{"formula": "cubic cobalt disilicide", "sg": "Fm-3m, No. 225", "case": "(111) cleavage through a layer of substitutional Nb on Co sites, fluorite prototype, 2.05 Nb/nm² or 1 per 4 primitive cells in the plane, uncharged cell, cleavage between planes with d = 1.53 Å, Si outermost on both fracture surfaces", "xc": "r2SCAN+rVV10 on r2SCAN geometries", "remark": "not checked against measurements", "segregation energy per Nb atom from the bulk to the relaxed fracture surface (negative for an embrittler) [eV]": -1.29, "relative shift of the relaxed separation work from the pure-crystal value [%]": -11.0, "relaxed work of separation W_sep (both surfaces combined) [J/m2]": 3.42}